Computed values

Task: estimate the HSE06 hybrid DFT result for Re5Ga (Cmmm) (remark: doubtful: it includes the strain energy of another functional's geometry).
Answer: E$_{form}$ 0.16 eV/atom

Q: What does HSE06 hybrid DFT give for NbBiSn$_2$O$_6$ (R3) (+4.5% uniaxial deformation along [11-20])?
A: The calculated smallest direct gap is 3.234 eV and the orientationally averaged effective hole mass (harmonic average) is 0.608 m0.

Q: What does rSCAN give for PbAu$_2$SiS$_4$ (I222, orthorhombic) (remark: doubtful: it includes the strain energy of another functional's geometry)?
A: The E$_{form}$ is -0.45 eV/atom.

Task: estimate the rev-vdW-DF2 result for In$_4$SnTe$_7$ (P-3m1).
Answer: DOS within ~0.4 eV of E$_F$ 0.393 states/eV per atom